Simulation summary

the (120) CdAuAgLa2 surface (space group No. 65) was studied in r²SCAN, where its specific surface energy equals 0.9 J m-2.